Simulation summary

With DFT (r2SCAN), we obtain for C incorporated on the N sublattice (C_N) (site 1 of 3) in InGa₆N₇ [R3] (substituted fraction x = 1/14) a net magnetic moment of the simulation cell (spin only) of 0.996 Bohr magnetons and a largest on-site spin moment of 0.272 Bohr magnetons.

Calculations on Sr incorporated on the Ta sublattice (Sr_Ta) in wolframite-type gallium tantalate (substituted fraction x = 1/4) with r2SCAN+D3(BJ) yield a net magnetic moment of the simulation cell (spin only) of 3 Bohr magnetons and a largest on-site spin moment of 0.580 Bohr magnetons.

With hybrid DFT (HSE06), we obtain for N substituting for O in Cs4RbCuO2Se [P4/mmm] (1 in 8) a net magnetic moment of the simulation cell (spin only) of 1 Bohr magnetons and a largest on-site spin moment of 0.491 Bohr magnetons.

Calculations on a neutral As monovacancy (V_As) in ThCdNAs [R3̄m] (32-atom host supercell) with DFT (r2SCAN) (remark: doubtful: the moment doesn't fit the electron count, so bands are partly filled on this k-mesh) yield a net magnetic moment of the simulation cell (spin only) of 0.556 Bohr magnetons and a largest on-site spin moment of 0.048 Bohr magnetons.

Calculations on a neutral Te vacancy in Hf4S2Se5Te [Pm] (48-atom cell) with rVV10 (remark: doubtful) yield a net magnetic moment of the simulation cell (spin only) of 0.355 Bohr magnetons and a largest on-site spin moment of 0.033 Bohr magnetons.

Calculations on Cl incorporated on the O sublattice (Cl_O) (site 4 of 4) in RbSO₄F [P1̄] (substituted fraction x = 1/16) with DFT (PBEsol) yield a net magnetic moment of the simulation cell (spin only) of 1 Bohr magnetons and a largest on-site spin moment of 0.464 Bohr magnetons.

With hybrid DFT (HSE06), we obtain for a neutral N monovacancy (V_N) in CrNiN₂ [I4̄2d] (32-atom host supercell) (remark: doubtful) a net magnetic moment of the simulation cell (spin only) of 1 Bohr magnetons and a largest on-site spin moment of 2.393 Bohr magnetons.

Calculations on a neutral N interstitial in MnPdNi4 [F-43m] (24-atom cell) with DFT (PBEsol) (remark: doubtful) yield a net magnetic moment of the simulation cell (spin only) of 19.75 Bohr magnetons.

Calculations on Mn incorporated on the Fe sublattice (Mn_Fe) in MgFe₂O₄ (magnesium ferrite) [P2/m] (substituted fraction x = 1/8) with WC yield a net magnetic moment of the simulation cell (spin only) of 1 Bohr magnetons and a largest on-site spin moment of 3.476 Bohr magnetons.

Calculations on Ga substituting for Zn in NaZnP [P63/mmc] (1 in 8) with r2SCAN+D4 (remark: doubtful: the moment doesn't fit the electron count, so bands are partly filled on this k-mesh) yield a net magnetic moment of the simulation cell (spin only) of 0.630 Bohr magnetons and a largest on-site spin moment of 0.095 Bohr magnetons.

With MVS, we obtain for a neutral Ta-on-In antisite in InTaO4 [I41md] (24-atom cell) (remark: doubtful: the moment doesn't fit the electron count, so bands are partly filled on this k-mesh) a net magnetic moment of the simulation cell (spin only) of 1.607 Bohr magnetons and a largest on-site spin moment of 0.786 Bohr magnetons.

With r2SCAN+D3(BJ)-ATM, we obtain for Br incorporated on the O sublattice (Br_O) in rutile titanium dioxide [P4₂/mnm] (substituted fraction x = 1/32) a net magnetic moment of the simulation cell (spin only) of 0.940 Bohr magnetons and a largest on-site spin moment of 0.149 Bohr magnetons.

With DFT (LDA), we obtain for Ni incorporated on the B sublattice (Ni_B) in CuBS₂ [I4̄2d] (substituted fraction x = 1/10) (remark: doubtful: the moment doesn't fit the electron count, so bands are partly filled on this k-mesh) a net magnetic moment of the simulation cell (spin only) of 2.52 Bohr magnetons and a largest on-site spin moment of 1.002 Bohr magnetons.

Calculations on a neutral I antisite on the Te site (I_Te) in tetragonal rubidium hexaiodotellurate (36-atom host supercell) with r2SCAN+D4 yield a net magnetic moment of the simulation cell (spin only) of 1 Bohr magnetons and a largest on-site spin moment of 0.303 Bohr magnetons.

Calculations on Sb incorporated on the Te sublattice (Sb_Te) in HgGa₂Se₂Te₂ [C2] (substituted fraction x = 1/10) with DFT (LDA) yield a net magnetic moment of the simulation cell (spin only) of 0.969 Bohr magnetons and a largest on-site spin moment of 0.547 Bohr magnetons.

Calculations on a neutral Si monovacancy (V_Si) (site 7 of 10) in SnSi₁₀C [Pm] (48-atom host supercell) with DFT (PBEsol) (remark: doubtful) yield a net magnetic moment of the simulation cell (spin only) of 0.248 Bohr magnetons and a largest on-site spin moment of 0.072 Bohr magnetons.

Calculations on Y incorporated on the Nb sublattice (Y_Nb) in zeta-niobium pentoxide (substituted fraction x = 1/8) with PBEsol+SOC yield a net magnetic moment of the simulation cell (spin only) of 2 Bohr magnetons, a largest on-site spin moment of 0.546 Bohr magnetons and a max. abs. orbital moment on a single atom of 0.004 Bohr magnetons.

With DFT (PBEsol), we obtain for a neutral As-on-In antisite (site 2 of 4) in In4GaAl2As7 [R3m] (42-atom cell) a net magnetic moment of the simulation cell (spin only) of 0.079 Bohr magnetons and a largest on-site spin moment of 0.012 Bohr magnetons.

With DFT (r2SCAN), we obtain for Pt incorporated on the Al sublattice (Pt_Al) in chalcopyrite copper aluminum disulfide [I4̄2d] (substituted fraction x = 1/8) (remark: doubtful: the moment doesn't fit the electron count, so bands are partly filled on this k-mesh) a net magnetic moment of the simulation cell (spin only) of 1.667 Bohr magnetons and a largest on-site spin moment of 0.510 Bohr magnetons.

Calculations on H incorporated on the O sublattice (H_O) (next to 1 Al and 1 Si) in sillimanite (Al₂SiO₅) (substituted fraction x = 1/20) with BEEF-vdW yield a net magnetic moment of the simulation cell (spin only) of 0.999 Bohr magnetons and a largest on-site spin moment of 0.243 Bohr magnetons.

With DFT (PBEsol), we obtain for Fe incorporated on the In sublattice (Fe_In) in PtIn₂ [Fm3̄m] (substituted fraction x = 1/16) (remark: doubtful) a net magnetic moment of the simulation cell (spin only) of 2.632 Bohr magnetons.

Calculations on vanadium incorporated on the Mg sublattice in chalcopyrite magnesium silicon arsenide (substituted fraction x = 1/10) with hybrid DFT (HSE06) yield a net magnetic moment of the simulation cell (spin only) of 3 Bohr magnetons and a largest on-site spin moment of 2.544 Bohr magnetons.

Calculations on a neutral F vacancy (site 1 of 3) in KFeAgF6 [C2] (27-atom cell) with DFT (PBEsol) yield a net magnetic moment of the simulation cell (spin only) of 13 Bohr magnetons and a largest on-site spin moment of 3.817 Bohr magnetons.

With DFT (r2SCAN), we obtain for vanadium incorporated on the Zr sublattice in Na₂ZrTeO₆ [R3̄] (substituted fraction x = 1/4) a net magnetic moment of the simulation cell (spin only) of 1 Bohr magnetons and a largest on-site spin moment of 1.040 Bohr magnetons.

Calculations on Sb incorporated on the Se sublattice (Sb_Se) in Zn₄S₂SeTe [I4̄] (substituted fraction x = 1/5) with r2SCAN+rVV10 yield a net magnetic moment of the simulation cell (spin only) of 1 Bohr magnetons and a largest on-site spin moment of 0.240 Bohr magnetons.

With vdW-DF-C09, we obtain for As incorporated on the Te sublattice (As_Te) (site 3 of 5) in ordered WSe₀.₇₅Te₁.₂₅ [P3m1] (substituted fraction x = 1/15) (remark: doubtful) a net magnetic moment of the simulation cell (spin only) of 0.246 Bohr magnetons and a largest on-site spin moment of 0.050 Bohr magnetons.

Calculations on C substituting for N (site 4 of 7) in Al2B5N7 [R3m] (3.57% C) with rSCAN (remark: doubtful) yield a net magnetic moment of the simulation cell (spin only) of 0.000 Bohr magnetons and a largest on-site spin moment of 0.000 Bohr magnetons.

With DFT (PBEsol), we obtain for Bi incorporated on the Se sublattice (Bi_Se) in Al₂Se₂Te [I4₁md] (substituted fraction x = 1/16) a net magnetic moment of the simulation cell (spin only) of 1 Bohr magnetons and a largest on-site spin moment of 0.159 Bohr magnetons.

Calculations on Zn incorporated on the Al sublattice (Zn_Al) (4-fold site) in Ca₂Al₂O₅ (dicalcium aluminate) [Fmmm] (substituted fraction x = 1/8) with DFT (r2SCAN) (remark: doubtful: the moment doesn't fit the electron count, so bands are partly filled on this k-mesh) yield a net magnetic moment of the simulation cell (spin only) of 0.778 Bohr magnetons and a largest on-site spin moment of 0.090 Bohr magnetons.

With DFT (r2SCAN), we obtain for a neutral O vacancy (site 3 of 8) in HfTiSi2O8 [Cm] (36-atom cell) a net magnetic moment of the simulation cell (spin only) of 2 Bohr magnetons.

Calculations on Mn substituting for Cu in TiCu2 [Fd-3m] (1 in 16) with hybrid DFT (HSE06) (remark: doubtful) yield a net magnetic moment of the simulation cell (spin only) of 22.84 Bohr magnetons.

With DFT (r2SCAN), we obtain for As incorporated on the S sublattice (As_S) (site 1 of 4) in CdHgSSe [Cm] (substituted fraction x = 1/8) (remark: doubtful) a net magnetic moment of the simulation cell (spin only) of 0.437 Bohr magnetons and a largest on-site spin moment of 0.126 Bohr magnetons.